formula, method, minimum La-C distance from the central atom to a ligand [Å], maximum La-C distance between the central atom and its ligands [Å], distance from the central La to the ligand N atom [Å], IAO charge on the central La [e], "q_Bader(La), central atom [e]"
gaseous LaCp3(NH3), PBE0-D3(BJ), 2.819, 2.861, 2.686, 1.08, 1.89